First-principles data

compound  space group  case  functional  remark  result
the first intermediate in the aqueous cleavage of the Si-Si bond of Si(SiH3)F2-SiH3 (a cluster model of silicon) by OH⁻  -  2 further explicit waters, etchant at 1 mol/L, associative path; at this point: adduct  B3LYP-D4/C-PCM  -  Si-Si distance (bond to the leaving group) 2.357 Å; Si-O distance (new bond) 1.700 Å; angle between the new bond and the bond to the leaving group 119 degrees
a-In-Zn-O (cation ratio In:Zn = 1:2)  -  Zn atom (bonded to 4 O; 3.92 Å from the defect) at an O vacancy (charge +2; the missing O was bonded to 4 Zn; nearest metals Zn at 2.0 Å, Zn at 2.1 Å, Zn at 2.3 Å, Zn at 2.5 Å and Zn at 3.5 Å)  LAK on r2SCAN geometries  such values missed their lab check; a learned potential made the glass; includes a lasting rearrangement of the glass  quadrupole coupling C_Q of ⁶⁷Zn 19.5 MHz
monoclinic HfO2  P21/c  Br on O's site, charge +2, spin 1/2, on the O site with 3 Hf at a mean 2.08 Å, about C1 symmetry, nucleus: Hf with 7 O at 2.04 to 2.30 Å, 2.12 Å from the atom with the most spin  DD-PBE0 on HSE06 geometries  this charge is never the stable one  net spin on the atom (in its Voronoi cell) -0.008 electrons
ordered Hf0.5Zr0.5O2  #7  Sr substitutional on Hf paired with an Y substitutional on Hf, polar orthorhombic phase, Hf and Zr in alternate (001) planes, charge 0, spin 1/2, about C1 symmetry, nucleus: Zr with 7 O at 2.08 to 2.30 Å, 2.11 Å from the atom with the most spin  PBEsol on HSE06 geometries  a lower, rearranged state exists; the isotropic part is numerically unsure by about 3 MHz; the isotropic part lacks core polarization  isotropic ⁹¹Zr hyperfine coupling a 8.95 MHz
COOH adsorbed at Ir(111) with 2.5 nm⁻² of pre-adsorbed Me-amd  -  1.61 nm² cell, Me-amd: N,N'-dimethylacetamidinate  rev-vdW-DF2  this method missed its lab check on clean surfaces; the clean surface's cell may differ in width  change in adsorption energy from the clean surface (positive if weaker) 0.06 eV
bare (-111) surface of monoclinic ZrO2  -  etch step Br2(g) → Br (on 1 O) + Br (on 1 Zr) (Br2 breaking its Br-Br bond), 1.33 nm² slab model  r2SCAN+rVV10  -  change in the cell's outward dipole (with the products adsorbed, from the surface before the step) -0.39 e Å
bilayer of GaSe-type GaInSe2 (Se-Ga-In-Se from the bottom) on ZrSe2 in AbC AbbA stacking  -  sites labeled bottom to top, uppercase for anions and lowercase for cations, strained to the same lattice parameter  DFT-LDA  not checked against measurements  valence band maximum relative to the vacuum above -6.042 eV; conduction band minimum relative to the vacuum above -5.617 eV
reaction Co(Me-amd)2(g) + 2 SiH3CH3(g) → CoSi2(s) + 2 CH3CHNCH3(g) + C2H4(g) + 2 HCN(g) + 5 H2(g)  -  Me-amd: N,N'-dimethylacetamidinate  rev-vdW-DF2  this method missed its lab check, putting depositions too far uphill  electronic reaction energy 2.76 eV; reaction free energy with each gas at 1 bar (200 °C) -2.20 eV; reaction free energy with each gas at 1 bar (300 °C) -3.07 eV; reaction free energy with each gas at 1 bar (400 °C) -3.94 eV